First-principles data

Rb3ScCr2Se6 [C2/m] by r²SCAN+rVV10 -> calculated band gap 1.35 eV
monoclinic Ca₃Ni₃(AsO₄)₄ [P2₁/c] by r²SCAN+U shifted to the HSE06 gap -> refractive index at 589 nm (at 15° from a) 1.77, refractive index at 589 nm (along b) 1.79, refractive index at 589 nm (at 11° from c) 1.80
NaLu(SO4)2 [P21/m] by r2SCAN -> energy above hull 0.0 meV/atom, cohesive energy 5.05 eV/atom, density 4.34 g/cm³
monoclinic Nb₅S₈ [C2/m] by r²SCAN+rVV10 -> mean Bader charge (Nb) 1.55 e, mean Bader charge (S) -0.97 e